{"formula": "trigonal Pd1 Te2", "sg": "P-3m1", "xc": "DFT-LDA", "density of electronic states g(E) within roughly 0.4 eV on either side of the Fermi level [states/eV per atom]": 0.507}
{"formula": "triclinic Ga7 Li1 Nb10", "sg": "P1", "case": "intermediate pair configuration", "xc": "HSE06 hybrid DFT", "density of electronic states g(E) within roughly 0.4 eV on either side of the Fermi level [states/eV per atom]": 0.433}